Relaxed structures from a DFT study of the reaction Ni* + B(CH3)3(g) → [1 B in Ni's place, with 1 CH3 adsorbed]* + Ni(CH3)2(g) at a top Ni atom (originally bonded to 5 O) on bare NiO(100)

They can include metastable forms and reference structures, such as a clean host or a free molecule. Learned potentials proposed many of the starting structures, and made any amorphous part.

A slab (BCH3Ni79O80, net moment 2 μB), relaxed in r2SCAN+rVV10 with the first 64 atoms held:
164
Lattice="11.7531 0 0 2.9383 11.7208 0 0 0 27.5" pbc="T T F"
O 0 0.001 6
O 2.938 0.001 6
O 5.876 0.001 6
O 8.815 0.001 6
Ni 1.469 1.471 6.013
Ni 4.407 1.471 6.012
Ni 7.346 1.471 6.012
Ni 10.284 1.471 6.012
O 2.938 2.932 6
O 5.876 2.932 6
O 8.815 2.932 6
O 11.753 2.932 6
Ni 1.469 4.401 6.013
Ni 4.407 4.401 6.013
Ni 7.346 4.401 6.013
Ni 10.284 4.401 6.013
O 2.938 5.862 6
O 5.876 5.862 6
O 8.815 5.862 6
O 11.753 5.862 6
Ni 4.407 7.331 6.013
Ni 7.346 7.331 6.013
Ni 10.284 7.331 6.013
Ni 13.222 7.331 6.013
O 2.938 8.792 6
O 5.877 8.792 6
O 8.815 8.792 6
O 11.753 8.792 6
Ni 4.407 10.261 6.013
Ni 7.346 10.261 6.013
Ni 10.284 10.261 6.013
Ni 13.222 10.261 6.013
Ni 2.938 2.915 8.049
Ni 5.877 2.915 8.049
Ni 8.815 2.915 8.049
Ni 11.753 2.915 8.049
Ni 2.938 5.845 8.049
Ni 5.877 5.845 8.049
Ni 8.815 5.845 8.049
Ni 11.753 5.845 8.049
Ni 2.938 8.775 8.049
Ni 5.877 8.775 8.049
Ni 8.815 8.775 8.049
Ni 11.753 8.775 8.049
Ni 2.938 11.705 8.049
Ni 5.876 11.705 8.049
Ni 8.815 11.705 8.049
Ni 11.753 11.705 8.049
O 1.469 1.448 8.062
O 4.407 1.448 8.061
O 7.346 1.448 8.061
O 10.284 1.448 8.062
O 1.469 4.378 8.062
O 4.407 4.378 8.062
O 7.346 4.378 8.062
O 10.284 4.378 8.062
O 4.407 7.308 8.062
O 7.346 7.308 8.062
O 10.284 7.308 8.062
O 13.222 7.308 8.062
O 4.407 10.238 8.062
O 7.346 10.238 8.062
O 10.284 10.238 8.062
O 13.222 10.238 8.062
Ni 1.474 1.438 10.132
Ni 4.406 1.441 10.135
Ni 7.34 1.447 10.13
Ni 10.284 1.44 10.127
O 2.945 2.902 10.133
O 5.873 2.911 10.138
O 8.81 2.913 10.134
O 11.751 2.899 10.125
Ni 1.471 4.371 10.131
Ni 4.403 4.38 10.139
Ni 7.341 4.375 10.136
Ni 10.289 4.369 10.126
O 2.928 5.822 10.124
O 5.892 5.826 10.134
O 8.815 5.837 10.129
O 11.75 5.837 10.129
Ni 4.396 7.3 10.109
Ni 7.346 7.301 10.124
Ni 10.29 7.302 10.128
Ni 13.228 7.302 10.137
O 2.929 8.778 10.124
O 5.892 8.778 10.136
O 8.814 8.767 10.129
O 11.748 8.768 10.13
Ni 4.406 10.223 10.139
Ni 7.342 10.229 10.138
Ni 10.287 10.234 10.126
Ni 13.223 10.232 10.13
O 2.944 11.697 10.131
O 5.879 11.691 10.138
O 8.811 11.695 10.136
O 11.747 11.707 10.124
O 4.394 7.293 12.078
O 1.481 1.419 12.2
O 4.411 1.429 12.212
O 10.281 1.439 12.193
O 7.334 1.455 12.205
Ni 2.94 2.898 12.214
Ni 5.867 2.919 12.224
Ni 8.813 2.903 12.206
Ni 11.758 2.885 12.203
O 1.461 4.34 12.179
O 4.421 4.384 12.227
O 7.324 4.406 12.233
O 10.285 4.359 12.194
Ni 8.831 5.818 12.195
Ni 11.768 5.826 12.211
Ni 2.948 5.855 12.247
Ni 5.834 5.888 12.218
O 7.358 7.298 12.194
O 10.281 7.297 12.199
O 13.213 7.295 12.205
Ni 2.949 8.735 12.245
Ni 5.839 8.695 12.22
Ni 8.832 8.771 12.195
Ni 11.767 8.762 12.213
O 4.425 10.201 12.224
O 7.33 10.189 12.237
O 10.281 10.239 12.197
O 13.209 10.248 12.18
Ni 2.942 11.679 12.208
Ni 5.876 11.665 12.227
Ni 8.813 11.693 12.209
Ni 11.749 11.702 12.202
Ni 1.478 1.389 14.248
Ni 7.343 1.436 14.248
Ni 10.291 1.41 14.242
Ni 1.439 4.308 14.24
Ni 7.398 4.311 14.25
Ni 10.319 4.333 14.242
Ni 7.567 7.276 14.194
Ni 10.365 7.276 14.244
Ni 10.314 10.223 14.244
Ni 13.187 10.235 14.238
Ni 4.408 1.421 14.254
O 2.957 2.826 14.262
O 8.825 2.889 14.26
O 11.748 2.856 14.258
O 5.88 2.965 14.283
Ni 4.327 4.387 14.265
O 2.816 5.671 14.252
O 8.849 5.782 14.265
O 11.747 5.813 14.254
O 5.817 6.076 14.337
Ni 13.33 7.269 14.263
O 5.81 8.484 14.342
O 11.739 8.749 14.256
O 8.843 8.789 14.267
O 2.811 8.874 14.253
Ni 4.329 10.15 14.263
Ni 7.401 10.251 14.26
O 5.885 11.586 14.284
O 2.956 11.7 14.252
O 8.822 11.7 14.267
O 11.737 11.712 14.26
B 5.358 7.277 14.916
C 4.647 7.274 16.314
H 3.977 8.127 16.433
H 4.076 6.362 16.489
H 5.411 7.344 17.1

A slab (BCH3Ni79O80, net moment 2 μB), relaxed in r2SCAN+rVV10 with the first 64 atoms held:
164
Lattice="11.7531 0 0 2.9383 11.7208 0 0 0 27.5" pbc="T T F"
O 0 0.001 6
O 2.938 0.001 6
O 5.876 0.001 6
O 8.815 0.001 6
Ni 1.469 1.471 6.013
Ni 4.407 1.471 6.012
Ni 7.346 1.471 6.012
Ni 10.284 1.471 6.012
O 2.938 2.932 6
O 5.876 2.932 6
O 8.815 2.932 6
O 11.753 2.932 6
Ni 1.469 4.401 6.013
Ni 4.407 4.401 6.013
Ni 7.346 4.401 6.013
Ni 10.284 4.401 6.013
O 2.938 5.862 6
O 5.876 5.862 6
O 8.815 5.862 6
O 11.753 5.862 6
Ni 4.407 7.331 6.013
Ni 7.346 7.331 6.013
Ni 10.284 7.331 6.013
Ni 13.222 7.331 6.013
O 2.938 8.792 6
O 5.877 8.792 6
O 8.815 8.792 6
O 11.753 8.792 6
Ni 4.407 10.261 6.013
Ni 7.346 10.261 6.013
Ni 10.284 10.261 6.013
Ni 13.222 10.261 6.013
Ni 2.938 2.915 8.049
Ni 5.877 2.915 8.049
Ni 8.815 2.915 8.049
Ni 11.753 2.915 8.049
Ni 2.938 5.845 8.049
Ni 5.877 5.845 8.049
Ni 8.815 5.845 8.049
Ni 11.753 5.845 8.049
Ni 2.938 8.775 8.049
Ni 5.877 8.775 8.049
Ni 8.815 8.775 8.049
Ni 11.753 8.775 8.049
Ni 2.938 11.705 8.049
Ni 5.876 11.705 8.049
Ni 8.815 11.705 8.049
Ni 11.753 11.705 8.049
O 1.469 1.448 8.062
O 4.407 1.448 8.061
O 7.346 1.448 8.061
O 10.284 1.448 8.062
O 1.469 4.378 8.062
O 4.407 4.378 8.062
O 7.346 4.378 8.062
O 10.284 4.378 8.062
O 4.407 7.308 8.062
O 7.346 7.308 8.062
O 10.284 7.308 8.062
O 13.222 7.308 8.062
O 4.407 10.238 8.062
O 7.346 10.238 8.062
O 10.284 10.238 8.062
O 13.222 10.238 8.062
Ni 1.47 1.447 10.127
Ni 4.411 1.445 10.128
Ni 7.345 1.44 10.129
Ni 10.281 1.441 10.124
O 2.939 2.903 10.128
O 5.878 2.902 10.128
O 8.818 2.903 10.123
O 11.747 2.903 10.124
Ni 1.47 4.374 10.13
Ni 4.409 4.378 10.137
Ni 7.345 4.373 10.13
Ni 10.283 4.376 10.128
O 2.926 5.827 10.124
O 5.89 5.827 10.123
O 8.817 5.845 10.133
O 11.751 5.845 10.133
Ni 4.408 7.288 10.108
Ni 7.338 7.299 10.139
Ni 10.284 7.307 10.135
Ni 13.229 7.299 10.138
O 2.927 8.781 10.135
O 5.887 8.781 10.136
O 8.809 8.767 10.141
O 11.758 8.768 10.14
Ni 4.408 10.229 10.126
Ni 7.342 10.227 10.138
Ni 10.283 10.225 10.135
Ni 13.226 10.227 10.138
O 2.94 11.697 10.127
O 5.874 11.697 10.127
O 8.814 11.689 10.135
O 11.755 11.69 10.135
O 4.407 7.282 12.077
O 1.466 1.434 12.202
O 4.414 1.429 12.193
O 7.349 1.424 12.196
O 10.278 1.429 12.195
Ni 2.943 2.913 12.211
Ni 5.879 2.908 12.212
Ni 8.815 2.899 12.201
Ni 11.746 2.903 12.2
O 1.451 4.355 12.178
O 4.41 4.356 12.205
O 7.365 4.355 12.178
O 10.282 4.372 12.194
Ni 2.964 5.844 12.245
Ni 5.853 5.842 12.246
Ni 8.809 5.835 12.212
Ni 11.757 5.835 12.211
O 7.324 7.313 12.228
O 10.283 7.314 12.21
O 13.243 7.314 12.227
Ni 2.996 8.714 12.22
Ni 5.819 8.713 12.222
Ni 8.795 8.755 12.229
Ni 11.772 8.754 12.228
O 4.408 10.238 12.198
O 7.306 10.205 12.238
O 10.285 10.216 12.214
O 13.261 10.206 12.238
Ni 5.888 11.705 12.194
Ni 8.815 11.685 12.209
Ni 11.752 11.681 12.208
Ni 14.682 11.701 12.193
Ni 7.342 1.422 14.243
Ni 10.269 1.442 14.245
Ni 1.474 1.481 14.245
Ni 4.422 1.462 14.244
Ni 1.448 4.321 14.237
Ni 7.366 4.306 14.239
Ni 10.28 4.359 14.241
O 2.811 5.695 14.249
O 6.007 5.686 14.25
Ni 4.409 10.428 14.199
O 2.95 2.872 14.254
O 5.879 2.856 14.254
O 8.827 2.875 14.258
O 11.733 2.885 14.257
Ni 4.409 4.449 14.265
O 8.846 5.838 14.255
O 11.721 5.839 14.254
Ni 7.302 7.193 14.263
Ni 13.263 7.197 14.262
Ni 10.282 7.284 14.253
O 3.198 8.684 14.34
O 5.609 8.678 14.343
O 8.744 8.754 14.287
O 11.823 8.755 14.288
Ni 10.283 10.193 14.255
Ni 7.38 10.264 14.259
Ni 13.189 10.26 14.259
O 5.913 11.708 14.27
O 8.83 11.666 14.26
O 11.742 11.672 14.263
O 14.657 11.711 14.272
B 4.402 8.224 14.916
C 4.402 7.512 16.314
H 5.262 6.853 16.436
H 3.495 6.93 16.483
H 4.458 8.276 17.1
